Simulation summary

HSE06 hybrid DFT gives a Si vacancy near the interface of Si2N2O on Si(001) (9.0 Å into the Si from interface 2, at a site bonded to 4 Si) (remark: one site in one model; one charge is only metastable; a nearby site is lower; a lower state of another sort isn't counted; this method missed its lab check) a vertical transition level relative to the Si valence band maximum, q = +2 → +1 of 0.07 eV, a reorganisation energy released in charge state +1 after vertical charge transition from +2 of 0.11 eV, a vertical transition level relative to the Si valence band maximum, q = +1 → +2 of -0.18 eV, a reorganisation energy released in charge state +2 after vertical charge transition from +1 of 0.13 eV and a configuration-coordinate difference ΔQ between the +2 and +1 charge states of 1.9 amu^½ Å. r²SCAN+rVV10 predicts that a F interstitial in stibnite antimony(III) sulfide has a nearest-neighbour F–Sb distance, charge state +1 of 2.01 Å. HSE06 hybrid DFT predicts that O_i near the a-ZrO2/a-Al2O3 interface (1.5 Å into the amorphous Al2O3 from interface 1, bonded to 1 Al + 3 Zr at charge +2, bonded to 3 Al + 1 Zr at charge -2) (remark: one site in one model; includes a wider rearrangement of the stack; not converged with the cell's size; this method missed its lab check) has an effective electron correlation energy, U_eff, of the defect in charge state -1 of -1.82 eV. ωB97M-V//r²SCAN+rVV10 gives pyridine adsorbed on AlN(10-10), with one F on each top Al and one H on each top N (coverage 1.08 per nm², intact) (remark: not checked against measurements) an adsorption energy E_ads (negative = exothermic) of -0.67 eV. HSE06-D3(BJ)//r²SCAN+rVV10 gives the reaction In* + THF(g) → In(THF)* at a top In atom (originally bonded to 6 F) on InF3(01-12) (1.17 nm² cell) (remark: not checked against measurements) a reaction energy of ligand uptake of -0.99 eV. HSE06 hybrid DFT predicts that a W atom occupying a La lattice site in rhombohedral perovskite lanthanum aluminum oxide has a nearest-neighbour W–O distance, charge state -1 of 2.12 Å, a tungsten displacement from the lattice site in the -1 charge state of 0.96 Å, a nearest-neighbour W–O distance, charge state -2 of 2.20 Å and a tungsten displacement from the lattice site in the -2 charge state of 0.84 Å. r²SCAN+rVV10//rev-vdW-DF2 gives the splitting of adsorbed methylcyclopentadienyl (MeCp*) into cyclo[C(CH2)CHCHCHCH]* and H*, on Ir(100) (remark: the same calculation in rev-vdW-DF2 missed its lab check) an E_TS − E_IS, with the adsorbed reactant as initial state of 0.52 eV. ωB97X-D3(BJ) predicts that an intermediate of the gas-phase oxidative addition Ir(acac) + CH4 → IrH(acac)(CH3) (singlet, with both the old and the new bonds; acac: acetylacetonate) has a C-H internuclear distance for the bond broken in going from reactants to products of 1.19 Å, a MBO of the C–H bond that breaks in the reaction of 0.69, a d(Ir–C) for the bond formed by the reaction of 2.34 Å, a Mayer bond order of the Ir–C bond formed in the reaction of 0.33, a d(Ir–H) for the bond formed by the reaction of 1.75 Å and a Mayer bond order of the Ir–H bond formed in the reaction of 0.35. r2SCAN meta-GGA predicts that a Cu–Lu defect pair (Cu_i–Lu_Hf) in monoclinic hafnium dioxide in P21/c (charge 0) (remark: such values missed their lab check) has an initial-state ΔE_B(O 1s), defective minus perfect crystal, for a single atom 1.6 Å from the defect centre (lower signed value of 2 site types there) of 0.24 eV, an initial-state O 1s core-level binding energy shift relative to the pristine crystal for an atom 1.6 Å from the defect center (higher value of 2 inequivalent site types at that distance) of 0.50 eV, an initial-state O 1s core-level binding energy shift relative to the pristine crystal for an atom 2.5 Å from the defect center of -0.24 eV, an initial-state O 1s core-level binding energy shift relative to the pristine crystal for an atom 2.6 Å from the defect center of -0.22 eV, an initial-state O 1s core-level binding energy shift relative to the pristine crystal for an atom 2.8 Å from the defect center of -0.18 eV and a mean O 1s BE shift vs. defect-free bulk in the initial-state approximation (2 atoms 3.0 Å from the defect centre, lower-valued of 2 groups at this distance) of 0.12 eV. harmonic transition-state theory on r²SCAN+rVV10//rev-vdW-DF2 gives the reaction Rh(acac)(cod)* → Rh(cyclo[CCH2CH2CHCHCH2CH2CH])(acac)* + H* on Rh(211) precovered with 7.9 O per nm² (1.78 nm² cell, acac: acetylacetonate, cod: 1,5-cyclooctadiene) (remark: the same calculation in rev-vdW-DF2 missed its lab check on clean surfaces' barriers; the surface itself rearranges; the slab's lower magnetic state isn't used; may be too fast, as any rise to the separated fragments isn't counted) a log10 of the forward rate constant in s⁻¹ at 200 °C of 3.8, a log10 of the forward rate constant in s⁻¹ at 300 °C of 5.4 and a log10 of the forward rate constant in s⁻¹ at 400 °C of 6.4. optB88-vdW//rev-vdW-DF2 predicts that the reaction RuCp(CO)2* → Ru(CO)2* + (Cp)* on Ru(10-11) (remark: the same calculation in rev-vdW-DF2 missed its lab check; a much lower path may exist; DFT didn't follow the whole path) has an E_TS − E_IS, with the adsorbed reactant as initial state of 1.41 eV. ωB97M-V/C-PCM//B3LYP-D4 predicts that the aqueous oxidation of the Si-Si bond of SiF-Si at a corner of a ten-atom cage cut from silicon and capped with H, as on a (111) face (a cluster model of silicon) by H2SO5 (3 further explicit waters, etchant at 1 mol/L, its parts already together, one-step oxidation) (remark: this method missed its lab check; the change with temperature is unreliable) has a log10 of the per-bond transition state theory rate in s⁻¹ at 80 °C with 1 M preformed etchant complex of -9.6 and a log10 of the per-bond transition state theory rate in s⁻¹ at 130 °C with 1 M preformed etchant complex of -8.1. HSE06 on r²SCAN+rVV10 geometries gives polar orthorhombic (Pca21) ZrO2 with La on 12.5% of the cation sites and W on 6.25% of the cation sites (stress-free, one quasi-random Zr26La4W2O64 cell, uniform polarization reversal through the tetragonal structure) (remark: not checked against measurements; the path passes a structure below both polar states; probably an upper bound; the tetragonal structure is distorted) a ferroelectric switching energy barrier of 1.8 meV per formula unit. HSE06-D3(BJ)//r²SCAN+rVV10 predicts that the etch step (*Ge)(*GeH)2Ge(CH3) + HCl(g) → (*Ge)(*GeH)GeCl(CH3) + *GeH2 (HCl breaking the Ge-Ge chain bond) on H/Ge(110) at a coverage of one H on every top-layer Ge atom (1.36 nm² cell) (remark: not checked against measurements) has an adsorption energy of the pre-reaction complex (negative if exothermic) of -0.17 eV, an E(product) − E(separated reactants) of 1.41 eV and a reaction energy from separated reactants to product at the most favorable site found of 0.98 eV. r²SCAN-D4/SMD//B3LYP-D4 predicts that aqueous-phase scission of the silicon–oxygen bond in SiF3-OSi(OH)F2 (a molecular model for SiO2) by the HF2⁻ ion (3 further explicit waters, etchant at 1 mol/L, associative path) (remark: this method missed its lab check) has a ΔG for forming the first intermediate, an adduct, from the separate reactants at 25 °C of -52.7 kJ/mol. ωB97M-V/SMD//B3LYP-D4 gives wet-chemical Si-H bond oxidation by aqueous PAA (peracetic acid) in a SiH(SiH3)F-H cluster representing silicon (3 further explicit waters, etchant at 1 mol/L, multistep oxidation) (remark: this method missed its lab check) a gas-phase electronic contribution to ΔG‡ at 25 °C of 74.4 kJ/mol, a continuum solvation term of the activation Gibbs energy ΔG‡ at 25 °C of -33.3 kJ/mol, a ΔZPE term of the free-energy barrier ΔG‡ at 25 °C of -1.5 kJ/mol, a thermal enthalpy term ΔH‡_therm of the Gibbs energy of activation at 25 °C of 0.7 kJ/mol and a −TΔ‡S (25 °C) of 45.7 kJ/mol. r2SCAN meta-GGA gives Ag on Ir's site in IrSi in Pnma (remark: not checked against measurements) a heat of solution of silver (references: bulk Ag and bulk Ir) of 1.55 eV. r²SCAN+rVV10 predicts that a W atom (bonded to 6 F, and to O of the surface) of intact adsorbed WF6 on Al2O3 (amorphous, bare surface) (coverage 0.90 per nm²) (remark: one small patch, and a learned potential made the glass; partly dissociated, with a bond stretched by over 18%; at best metastable, as a reacted form is lower) has a minimum W–F bond length of 1.83 Å, a maximum W–F bond length of 2.19 Å, a d(W–O_surf) of 1.92 Å and a vertical distance above the highest heavy atom of the adsorbate-free surface of 1.9 Å. DD-RSH-CAM predicts that a Re atom occupying a Zr lattice site in HfZrO4 (hafnium zirconate) in Cmmm has a nearest-neighbour Re–O distance, charge state +3 of 1.85 Å, a rhenium displacement from the lattice site in the +3 charge state of 0.00 Å, a nearest-neighbour Re–O distance, charge state +2 of 1.86 Å, a rhenium displacement from the lattice site in the +2 charge state of 0.00 Å, a nearest-neighbour Re–O distance, charge state +1 of 1.94 Å and a rhenium displacement from the lattice site in the +1 charge state of 0.00 Å. r²SCAN on r²SCAN+rVV10 geometries gives one CO2 molecule in amorphous GeS2 (remark: not checked against measurements; a learned potential made the glass; in some cells the barrier is only a lower bound for its path) a median permeation barrier over 5 cells (highest point on the lowest-barrier path through the glass, relative to the free gas) of 0.61 eV. LAK on r²SCAN geometries predicts that a Ga atom (bonded to 4 O; 2.67 Å from the defect) at interstitial H (charge -1; as H on metal; nearest metals In at 1.9 Å, In at 2.0 Å, Ga at 2.7 Å, In at 3.2 Å and In at 3.2 Å) in non-crystalline In-Ga oxide of metal composition In:Ga = 3:1 (remark: such values missed their lab check; a learned potential made the glass; usually not the lowest form at this charge; includes a lasting rearrangement of the glass) has a C_Q (e²qQ/h) of ⁷¹Ga of 18.7 MHz. ωB97M-V/SMD//B3LYP-D4 gives the second intermediate of Si-O bond breaking in the aqueous etching of SiO2 by H3PO4 (modeled with the Si(OH)F2-OSiH3 cluster) (no further explicit waters, etchant at 1 mol/L, associative path; at this point: adduct) a Wiberg bond index of the Si–O bond to the leaving group of 0.38, a central Si atomic charge (IAO) of 2.00 e and a leaving-oxygen IAO charge of -0.84 e. transition-state theory with Eckart tunneling on r²SCAN-D4//ωB97X-D3(BJ) predicts that gas-phase ligand exchange between Ti(CH3)Cl3 and SiH2I2 to form TiCl3I and SiH2ICH3 (remark: not checked against measurements) has a log10(k_∞/cm³ molecule⁻¹ s⁻¹) at 100 °C of -30.8, a log10(k_∞/cm³ molecule⁻¹ s⁻¹) at 200 °C of -27.8, a log10(k_∞/cm³ molecule⁻¹ s⁻¹) at 300 °C of -25.8 and a log10(k_∞/cm³ molecule⁻¹ s⁻¹) at 400 °C of -24.4. LAK on r²SCAN geometries predicts that an O atom (bonded to 1 In and 2 Ga; 3.87 Å from the defect) at an O vacancy (charge 0; the missing O was bonded to 1 In and 2 Ga; nearest metals Ga at 1.8 Å, In at 1.8 Å, Ga at 2.6 Å, Ga at 3.3 Å and Ga at 3.3 Å) in amorphous mixed oxide of indium, gallium and zinc in the atomic proportions 1:4:1 (remark: such values missed their lab check; a learned potential made the glass) has a ¹⁷O QCC (C_Q) of 5.37 MHz. r²SCAN+rVV10 predicts that the etch step *AsH2 + *AsH → *As + AsH3(g) (AsH3 forming from AsH2 and a neighbouring AsH; once the site has reacted with 3 HCl) on bare GaAs(110) (1.35 nm² cell) (remark: not checked against measurements; the initial surface may have a lower form) has an activation energy of 1.61 eV. r2SCAN meta-GGA predicts that F-43m GaSb containing 5.5×10²⁰ cm⁻³ of C_Sb defects (3.12% of Sb sites) (periodic array of neutral dopants, at the undoped r2SCAN+rVV10 lattice, no spin-orbit coupling) (remark: not checked against measurements) has a Fermi level depth below the valence band maximum (undoped host, rigid-band approximation, same hole concentration) of 0.254 eV and a density of states at E_F with the host bands unperturbed and E_F shifted to give the same hole concentration of 3.4e+21 per eV per cm³. r²SCAN ΔSCF on r²SCAN+rVV10 geometries gives a Cl atom (bonded to 3 Ag of the surface) of the adsorbed product of the step TiCl4 → TiCl3* + Cl* on clean Ag(111) (coverage 0.87 per nm²) (remark: not checked against measurements; the product may have lower forms) a BE(Cl 2p3/2) + Φ(adsorbate-free surface) − BE(Cl 2p3/2, Cl bonded to Ti in TiCl4 gas) of -3.94 eV, a Cl 2p3/2 BE shift, initial-state part (adsorbate-free surface WF added, reference: Cl bonded to Ti in gas-phase TiCl4) of -1.32 eV and an electronic relaxation part of the work-function-corrected chlorine 2p3/2 XPS shift vs. Cl attached to Ti in TiCl4 vapour (Φ of the adsorbate-free surface added) of -2.62 eV. DD-PBE0 on HSE06 geometries predicts that an Al atom occupying a Ge lattice site in alpha-quartz germanium oxide in P3121 (charge 0, spin 1/2, about C1 symmetry, nucleus: O with 1 Al at 1.72 Å and 1 Ge at 1.72 Å, 2.68 Å from the atom with the most spin) (remark: HSE06, which gave the structure, may spread the hole too far) has a ¹⁷O isotropic hyperfine coupling constant of -14.7 MHz, an anisotropic part b of the ¹⁷O hyperfine interaction (A∥ = a_iso + 2b) of -13.4 MHz, an oxygen-17 quadrupole coupling constant (QCC) of -5.90 MHz and a ∫(ρ↑ − ρ↓) dV over the atom's Voronoi cell of 0.075 electrons. CCSD(T)//ωB97X-D3(BJ) gives the gas-phase dissociative ionization e⁻ + VH(vinyl)3 → V(vinyl)3⁺ (rearranged) + H + 2 e⁻ (remark: not checked against measurements; some of this molecule's thresholds have a large triples correction) a reaction threshold energy from thermochemistry at 0 K of 8.44 eV. PBE0-D3(BJ)/SMD//B3LYP-D4 gives the aqueous oxidation of the Ge-Ge bond of Ge(OGeH3)3-GeH3 (a cluster model of germanium under its native oxide) by HO2⁻ (3 further explicit waters, etchant at 1 mol/L, an alternative to the lowest path found, multistep oxidation) (remark: this method missed its lab check; rough, as a constrained structure stands in for a saddle; ωB97M-V's barriers for Ge and SiGe are far above those from measured etch rates) a Gibbs free energy barrier at 25 °C (largest rise from the reactants or any preceding minimum) of 78.7 kJ/mol. transition-state theory on r²SCAN+rVV10 gives the reaction Si-C + H2 → Si-H + H-C of one molecule with one Si-C bond in a-SiCN:H (21 at.% H, Si46N32C26H28) (at one 2.03 Å bond picked for a low transition state, with the attacked Si bonded to 2 N and 2 C, and the leaving C to 4 Si at angles of 112°, 121° and 131° to the bond) (remark: not checked against measurements; the glass is a bond-switching model; other bonds change too; no tunnelling or back reaction) a log10(A/s⁻¹) at 25 °C (ZPE term included in A) of 12.3, a log10(A/s⁻¹) at 400 °C (ZPE term included in A) of 12.0 and a log10(A/s⁻¹) at 900 °C (ZPE term included in A) of 11.8. r²SCAN on r²SCAN+rVV10 geometries predicts that a surface Ti atom (bonded to 5 O, and to Cl of the adsorbate; 1.5 Å below the adsorbate-free surface's top heavy atom) beside the adsorbed product of the step O-H* + TiCl4 → O-TiCl3* + HCl on anatase TiO2(001) hydroxylated to 4.7 terminal OH groups/nm² (coverage 0.78 per nm²) (remark: the real surface's full reconstruction is left out; the product may have lower forms) has a ground-state Bader charge of Ti of 2.31 e.